orthorhombic yttrium monosilicide (001) on top of orthorhombic Ca3VN3(001) by r²SCAN+rVV10 => shortest distance across 2.40 Å, interface dipole 0.605 eV
antiperovskite Ti3AlN(111) on top of rhombohedral magnesium titanate (0001) by r²SCAN+rVV10 (remark: this method failed a lab check: work of separation) => work of separation 2.23 J/m²
tetragonal lithium hydroxide (001)/trigonal CaMg2Bi2(0001) by r²SCAN+rVV10 with HSE06 band edges => valence offset (film less substrate) -5.66 eV, conduction offset (film less substrate) -0.0449 eV
I41/amd TiO2(101) on F-43m BP(110) by r²SCAN+rVV10 with HSE06 band edges => valence offset (film less substrate) -2.85 eV, conduction offset (film less substrate) -1.20 eV
P-4m2 AlGaAs2(100) [zincblende (110)] on I-42d CuGaS2(101) by r²SCAN+rVV10 with HSE06 band edges => valence offset (film less substrate) 0.347 eV, conduction offset (film less substrate) -0.0872 eV
iridium(001) on lanthanum aluminate (10−14) by r²SCAN+rVV10 => spacing 2.00 Å
hexagonal cadmium sulfide (10-10) on top of tetragonal barium titanate (100) by r²SCAN+rVV10 => work of separation 0.721 J/m², shortest distance across 2.22 Å, interface dipole 0.846 eV
tetragonal Cu2CdSiTe4(001) on top of brownmillerite barium indate (100) by r²SCAN+rVV10 => shortest distance across 1.80 Å
cubic carbon(110)/tetragonal Cu2ZnSiTe4(110) by r²SCAN+rVV10 with HSE06 band edges => valence offset (film less substrate) -0.990 eV, conduction offset (film less substrate) 3.44 eV
monolayer hafnium diselenide stacked on monolayer molybdenum sulfide selenide by r²SCAN+rVV10 => binding energy 15.6 meV/Å², spacing 3.41 Å, interface dipole -0.0132 eV
C2/m Pt3Si(10-1) on P4mm BaTiO3(110) by r²SCAN+rVV10 (remark: this method failed a lab check: work of separation) => work of separation 1.35 J/m²
Sr3Hf on amorphous ZrO2 by r2SCAN (remark: a learned potential made the glass; this method failed a lab check: effective work function on HfO₂) => effective work function 3.55 eV
P4/nmm ZrS(001) on Fm-3m LiCl(100), fit 2 by r²SCAN+rVV10 (remark: this method failed a lab check: work of separation) => work of separation 0.273 J/m²
tetragonal trinickel phosphide (110) on top of cubic cesium hydride (100) by r²SCAN+rVV10 => shortest distance across 1.56 Å, interface dipole 4.09 eV
fcc palladium(110) on top of silicon carbide (110) [F-43m], lattice match 2 by r²SCAN+rVV10 => shortest distance across 2.16 Å, interface dipole -0.367 eV
rock-salt sodium iodide (110) on top of tetragonal copper indium sulfide (110) by r²SCAN+rVV10 => work of separation 0.399 J/m², shortest distance across 2.71 Å, interface dipole -0.998 eV
cubic titanium nitride (100) on top of cubic beryllium sulfide (100) by r²SCAN+rVV10 => shortest distance across 1.63 Å, interface dipole -1.48 eV
Al2Si2O7 (C2/c) by r2SCAN => density 3.19 g/cm³, energy above competing phases 8 meV/atom, cohesive energy 6.46 eV/atom [experimental value: Al2Si2O7 (metakaolinite): density 2.6 g/cm³ (298 K)]
cubic strontium oxide (100) on top of chalcopyrite CuBS2(101) by r²SCAN+rVV10 => work of separation 0.943 J/m², shortest distance across 1.91 Å, interface dipole -1.99 eV
cubic niobium monoxide (100) on top of cubic HoTl(100) by r²SCAN+rVV10 => work of separation 2.56 J/m², shortest distance across 2.46 Å, contact potential -0.381 eV
Fm-3m Mg2Ge(110) on F-43m ZnTe(110) by r²SCAN+rVV10 => work of separation 1.28 J/m², shortest distance across 2.45 Å, interface dipole -0.362 eV
C40 niobium digermanide (0001) on top of antifluorite lithium oxide (111) by r²SCAN+rVV10 (remark: this method failed a lab check: work of separation) => work of separation 0.850 J/m²
GaAs/AlAs0.9375Sb0.0625 on AlAs(001) by HSE06 + SOC => electron barrier from the first layer into the second 0.0944 eV, hole barrier from the first layer into the second 0.437 eV, calculated first layer's gap 1.27 eV, calculated second layer's gap 1.80 eV
monolayer PbBi2Te4 stacked on monolayer hafnium nitride bromide by r²SCAN+rVV10 => binding energy 13.2 meV/Å², spacing 3.61 Å, interface dipole 0.0890 eV